Calculated properties

Q: What does r²SCAN+SOC give for the (110) surface of V4Pt5Au (P4/mmm) (7.6 Å film)?
A: The WF is 4.94 eV.

Q: What does r²SCAN give for SnSi₂O₆ (C222)?
A: The cell volume per atom is 16.2 A^3/atom.

Task: estimate the GGA-PBEsol result for a (100) slab of SrIr₂In₂ (I4/mmm) (6.7 Å slab).
Answer: mean density of states in a window of roughly ±0.2 eV centred on EF 0.449 states/eV per atom

Q: What does PET-OMat-S (machine-learned potential) give for a Sc substitutional on Y (next to 1 As, 2 P and 3 Te) in Y₈AsP₃Te₄ (R3̄m) (1-in-16 replacement)?
A: The substitutional energy is 0.52 eV.

Q: What does HSE06+BSE give for a sheet of Re2SSe3 (P-1) (1 layer)?
A: The binding energy Eb of the lowest-energy direct exciton is 0.595 eV and the energy of the lowest optically active exciton is 1.454 eV.

Q: What does r²SCAN+SOC give for a (101̄0) slab of TiNb₂C (P6₃/mmc) (8.0 Å slab)?
A: The WF is 3.40 eV.

Q: What does r²SCAN give for Be₆NiO₈ (Fm3̄m)?
A: The average electron effective mass is 0.88 m_e.

Q: What does GGA-PBEsol give for a neutral missing Zr atom (3-fold site) in Zr₈N₂O (C2/m) (33-site supercell)?
A: The mean density of states in a window of roughly ±0.4 eV centred on EF is 0.722 states/eV per atom.

Task: estimate the GGA-PBEsol result for Pt3Cu2 (P-3m1).
Answer: mean density of states in a window of roughly ±0.2 eV centred on EF 0.808 states/eV per atom, shear modulus (VRH average) 78.54 GPa, VRH-averaged elastic modulus E 212.5 GPa, elastic stiffness c11 411.8 GPa, elastic stiffness c12 181.9 GPa and elastic stiffness c13 155.8 GPa

Task: estimate the r²SCAN+SOC result for SrPuO₄ (R3̄m).
Answer: maximum local spin moment 2.400 μB and magnitude of the largest atomic orbital magnetic moment 0.673 μB

Task: estimate the optB86b-vdW result for In substituting for Zr in ZrTiTe4 (P2/m) (1 in 4).
Answer: mean density of states in a window of roughly ±0.4 eV centred on EF 0.476 states/eV per atom

Task: estimate the rev-vdW-DF2 result for Ag2HgSiSe2Te2 (C2).
Answer: computed occupied-unoccupied gap 0.147 eV

Task: estimate the GGA-PBEsol result for the (001) surface of TaNb4Se2S2 (C2/m) (20.8 Å film).
Answer: WF 4.11 eV

Task: estimate the HSE06 result for a Ga substitutional on Sn (8-fold site) in Sr₂AgSn₅ (I4mm) (1-in-20 replacement).
Answer: mean density of states in a window of roughly ±0.4 eV centred on EF 0.346 states/eV per atom

Task: estimate the rVV10 result for Te₃Se₄ (C2/m).
Answer: mean density of states in a window of roughly ±0.4 eV centred on EF 0.269 states/eV per atom

Task: estimate the GGA-PBEsol result for a Co substitutional on Cu in PdCu₄Sb (F4̄3m) (1-in-16 replacement).
Answer: substitutional energy 0.66 eV

Q: What does HSE06 give for a (100) slab of Cs₂VF₄ (I4/mmm) (8.5 Å slab) (remark: not the ground state)?
A: The surface formation energy is 0.33 J m-2.

Q: What does HSE06 give for BaMnFeP₂ (I4̄m2) (remark: doubtful: it includes the strain energy of another functional's geometry)?
A: The formation enthalpy is -0.67 eV per atom.

Q: What does MACE-MPA-0 (machine-learned potential) give for an Y substitutional on Ba in BaSr₃O₄ (Cmmm) (1-in-4 replacement)?
A: The substitutional energy is -2.13 eV.

Task: estimate the r²SCAN+D3(BJ) result for a neutral Zn vacancy (site 2 of 2) in MgCdZn6O8 (P3m1) (32-atom cell, from the pure elements).
Answer: energy of formation 6.28 eV

Task: estimate the HSE12 result for the (010) surface of MnCu2Zn6 (C2/m) (3.8 Å film) (remark: not the ground state; doubtful: it includes the strain energy of another functional's geometry).
Answer: surface formation energy 1.04 J m-2

Task: estimate the GGA-PBEsol result for a neutral Ag-on-Pd antisite in PdAg3 (Pmmn) (32-atom cell, Pd-rich).
Answer: energy of formation 0.21 eV

Task: estimate the r²SCAN result for a (101̄1) slab of Nb₂V₃Mo₂ (R3̄m) (3.7 Å slab).
Answer: average nearest-neighbour interatomic distance 2.402 angstrom, extent of the slab's atomic coordinates along the surface normal 2.644 angstrom and min. internuclear distance 2.354 angstrom

Q: What does GGA-PBEsol give for a (100) slab of perovskite CdSnO₃ (8.4 Å slab)?
A: The conduction band minimum below the vacuum level is 5.56 eV.